Calculated properties

* MgZn7Se8 (F-43m), Gd on Zn's site, an ordered alloy, on the 4b site with 4 Se neighbours at a mean 2.47 Å, with the pure elements as reservoirs: rev-vdW-DF2 with HSE06 band edges (remark: the guest's 4f shell is frozen; not checked against measurements) formation energy with Fermi level in mid gap -1.54 eV, most stable charge with Fermi level in mid gap 1 e
* diamond (carbon), interstitial zinc atom, with the pure elements as reservoirs: HSE06 (remark: a lower state may be missing; not checked against measurements) formation energy with Fermi level in mid gap 18.96 eV, most stable charge with Fermi level in mid gap 0.00 e, formation energy with Fermi level at valence band top (charge +2) 16.04 eV, formation energy with Fermi level at valence band top (charge 0) 18.96 eV, formation energy with Fermi level at valence band top (charge -2) 26.53 eV
* cubic SrTiO3 (Pm-3m), Bi on Sr's site, with the pure elements as reservoirs: rev-vdW-DF2 with HSE06 band edges (remark: not checked against measurements) formation energy with Fermi level in mid gap 4.14 eV, most stable charge with Fermi level in mid gap 1 e
* ordered In₀.₅Al₀.₅P (No. 115), boron incorporated on the indium sublattice, with the pure elements as reservoirs: HSE06 (remark: not checked against measurements) formation energy with Fermi level in mid gap 1.49 eV, most stable charge with Fermi level in mid gap 0.00 e, formation energy with Fermi level at valence band top (charge 0) 1.49 eV
* ordered AlSb₀.₇₅As₀.₂₅ (No. 215), phosphorus incorporated on the aluminum sublattice, an ordered alloy, with the pure elements as reservoirs: HSE06 (remark: not checked against measurements) formation energy with Fermi level in mid gap 2.28 eV, most stable charge with Fermi level in mid gap 0.00 e, formation energy with Fermi level at valence band top (charge +2) 1.35 eV, formation energy with Fermi level at valence band top (charge +1) 1.64 eV, formation energy with Fermi level at valence band top (charge 0) 2.28 eV
* luzonite Ga₀.₇₅Al₀.₂₅As (No. 215), iron incorporated on the aluminum sublattice, an ordered alloy, with the pure elements as reservoirs: HSE06 (remark: a hybrid suits this metal reservoir poorly; not checked against measurements) formation energy with Fermi level in mid gap 1.28 eV, most stable charge with Fermi level in mid gap -1 e, formation energy with Fermi level at valence band top (charge 0) 1.63 eV, formation energy with Fermi level at valence band top (charge -1) 2.11 eV
* YAG (Y3Al5O12) (Ia-3d), interstitial Ar, with the pure elements as reservoirs: rev-vdW-DF2 with HSE06 band edges (remark: a lower state may be missing; not checked against measurements) formation energy with Fermi level in mid gap 8.11 eV, most stable charge with Fermi level in mid gap 0.00 e
* ordered GeSe₀.₂₅S₀.₇₅ (No. 2), iridium incorporated on the germanium sublattice, an ordered alloy, on the 2i site with 2 S + 1 Se neighbours at a mean 2.48 Å, with the pure elements as reservoirs: r2SCAN+rVV10 with HSE06 band edges (remark: not checked against measurements) formation energy with Fermi level in mid gap 0.89 eV, most stable charge with Fermi level in mid gap -1 e
* rhombohedral Bi2Se3 (R-3m), interstitial Mg, with the pure elements as reservoirs: rev-vdW-DF2 with HSE06 band edges (remark: a lower state may be missing; not checked against measurements) formation energy with Fermi level in mid gap -1.90 eV, most stable charge with Fermi level in mid gap 2 e
* ordered AlSb₀.₅As₀.₅ (No. 115), tantalum incorporated on the aluminum sublattice, an ordered alloy, with the pure elements as reservoirs: rev-vdW-DF2 with HSE06 band edges (remark: not checked against measurements) formation energy with Fermi level in mid gap 2.96 eV, most stable charge with Fermi level in mid gap 1 e
* alpha-germanium(II) selenide, cerium incorporated on the germanium sublattice, with the pure elements as reservoirs: rev-vdW-DF2 with HSE06 band edges (remark: not converged with the cell's size; not checked against measurements) formation energy with Fermi level in mid gap -3.09 eV, most stable charge with Fermi level in mid gap 1 e
* BiSbTe₃ (No. 10), arsenic incorporated on the tellurium sublattice, an ordered alloy, on the 2n site with 1 Sb + 2 Bi neighbours at a mean 3.04 Å, with the pure elements as reservoirs: r2SCAN+rVV10 with HSE06 band edges (remark: an unsure finite-size correction; not checked against measurements) formation energy with Fermi level in mid gap 0.57 eV, most stable charge with Fermi level in mid gap -1 e
* ordered In₀.₂₅Al₀.₇₅As (No. 215), tungsten incorporated on the indium sublattice, an ordered alloy, with the pure elements as reservoirs: r2SCAN with HSE06 band edges (remark: not checked against measurements) formation energy with Fermi level in mid gap 3.44 eV, most stable charge with Fermi level in mid gap 1 e
* tungstia (No. 14), interstitial iron atom, with the pure elements as reservoirs: rev-vdW-DF2 with HSE06 band edges (remark: a lower state may be missing; not checked against measurements) formation energy with Fermi level in mid gap -3.05 eV, most stable charge with Fermi level in mid gap 3 e
* LiNbO3-type lithium metatantalate, manganese incorporated on the tantalum sublattice, with the pure elements as reservoirs: r2SCAN with HSE06 band edges (remark: not checked against measurements) formation energy with Fermi level in mid gap 5.19 eV, most stable charge with Fermi level in mid gap -1 e
* HfSiO4 (I41/amd), Pt on Hf's site, with the pure elements as reservoirs: HSE06 (remark: a hybrid suits this metal reservoir poorly; not checked against measurements) formation energy with Fermi level in mid gap 12.21 eV, most stable charge with Fermi level in mid gap -1 e, formation energy with Fermi level at valence band top (charge +2) 12.09 eV, formation energy with Fermi level at valence band top (charge +1) 12.27 eV, formation energy with Fermi level at valence band top (charge 0) 12.97 eV, formation energy with Fermi level at valence band top (charge -1) 15.84 eV
* Al₃N₄Y (No. 8), lead incorporated on the yttrium sublattice, an ordered alloy, with the pure elements as reservoirs: rev-vdW-DF2 with HSE06 band edges (remark: not checked against measurements) formation energy with Fermi level in mid gap 4.34 eV, most stable charge with Fermi level in mid gap 1 e
* zinc-blende BP (F-43m), Ir on B's site, with the pure elements as reservoirs: HSE06 (remark: a hybrid suits this metal reservoir poorly; not checked against measurements) formation energy with Fermi level in mid gap 3.12 eV, most stable charge with Fermi level in mid gap 0.00 e, formation energy with Fermi level at valence band top (charge +2) 2.03 eV, formation energy with Fermi level at valence band top (charge +1) 2.32 eV, formation energy with Fermi level at valence band top (charge 0) 3.12 eV, formation energy with Fermi level at valence band top (charge -1) 4.97 eV
* rutile germanium(IV) oxide (No. 136), iridium incorporated on the germanium sublattice, with the pure elements as reservoirs: rev-vdW-DF2 with HSE06 band edges (remark: not checked against measurements) formation energy with Fermi level in mid gap 3.36 eV, most stable charge with Fermi level in mid gap 1 e
* ordered Ga₀.₈₇₅Al₀.₁₂₅As (No. 216), boron incorporated on the aluminum sublattice, an ordered alloy, with the pure elements as reservoirs: HSE06 (remark: not checked against measurements) formation energy with Fermi level in mid gap 2.00 eV, most stable charge with Fermi level in mid gap 0.00 e, formation energy with Fermi level at valence band top (charge 0) 2.00 eV
* alpha-aluminium trifluoride, interstitial manganese atom, with the pure elements as reservoirs: r2SCAN with HSE06 band edges (remark: a lower state may be missing; an unsure finite-size correction; not checked against measurements) formation energy with Fermi level in mid gap 0.61 eV, most stable charge with Fermi level in mid gap 2 e
* ordered Ga₀.₂₅Al₀.₇₅P (No. 215), yttrium incorporated on the aluminum sublattice, an ordered alloy, with the pure elements as reservoirs: rev-vdW-DF2 with HSE06 band edges (remark: not checked against measurements) formation energy with Fermi level in mid gap 0.35 eV, most stable charge with Fermi level in mid gap 0.00 e
* zinc blende boron monoarsenide, bismuth incorporated on the boron sublattice, with the pure elements as reservoirs: r2SCAN with HSE06 band edges (remark: not converged with the cell's size; not checked against measurements) formation energy with Fermi level in mid gap 6.39 eV, most stable charge with Fermi level in mid gap 1 e
* ordered Mg₀.₇₅Cd₀.₂₅Te (No. 215), molybdenum incorporated on the magnesium sublattice, an ordered alloy, with the pure elements as reservoirs: rev-vdW-DF2 with HSE06 band edges (remark: not checked against measurements) formation energy with Fermi level in mid gap 4.59 eV, most stable charge with Fermi level in mid gap 1 e
* ordered In₀.₇₅Al₀.₂₅As (No. 215), potassium incorporated on the indium sublattice, an ordered alloy, with the pure elements as reservoirs: r2SCAN+rVV10 with HSE06 band edges + a polaron self-interaction correction (remark: not converged with the cell's size; not checked against measurements) formation energy with Fermi level in mid gap 2.59 eV, most stable charge with Fermi level in mid gap -1 e
* stibnite Sb2S3 (Pnma), interstitial C, with the pure elements as reservoirs: r2SCAN+rVV10 with HSE06 band edges (remark: a lower state may be missing; not checked against measurements) formation energy with Fermi level in mid gap 2.94 eV, most stable charge with Fermi level in mid gap 2 e
* zinc-blende CdTe (F-43m), Ni on Cd's site, with the pure elements as reservoirs: r2SCAN+rVV10 with HSE06 band edges (remark: not checked against measurements) formation energy with Fermi level in mid gap 1.49 eV, most stable charge with Fermi level in mid gap 0.00 e